| Formula | System | Functional | Remark | Result |
|---|---|---|---|---|
| bare β-Ga2O3(010) | surface Ga atom (bonded to 3 O, and to C of the adsorbate; 0.1 Å above the adsorbate-free surface's top heavy atom) beside reacted GaEt3 (split into C4H10Ga (on O) and C2H5 (on Ga)), coverage 0.73 per nm² | HSE06 ΔSCF on r2SCAN+rVV10 geometries | its lab check passed, but had no case like this; the surface is metastable, as it has a lower form; its calibration, in a metal, may not carry over; other products may be lower | Ga 2p3/2 BE (vs. E_vac of the adsorbate-free surface, one-point calibration to experiment) 1122.69 eV |
| clean GaN(10-10) surface | surface Ga atom (bonded to 3 N, and to Cl of the adsorbate; 0.1 Å below the adsorbate-free surface's top heavy atom; one of 2 alike) beside intact adsorbed ZrCl4, coverage 1.01 per nm² | r2SCAN ΔSCF on r2SCAN+rVV10 geometries | its lab check passed, but had no case like this; its calibration, in a metal, may not carry over | Ga 2p3/2 BE (vs. E_vac of the adsorbate-free surface, one-point calibration to experiment) 1122.55 eV |
| clean Pt(111) | Ga atom (in CH3Ga; bonded to C, and to 3 Pt of the surface) of reacted GaMe3 (split into CH3Ga (on Pt) and 2 × CH3 (on Pt)), coverage 0.94 per nm² | r2SCAN ΔSCF on r2SCAN+rVV10 geometries | its lab check passed, but had no case like this; its calibration, in a metal, may not carry over; other products may be lower | E_B(Ga 2p3/2) (E_F = 0, calibrated to one experimental line) 1116.26 eV |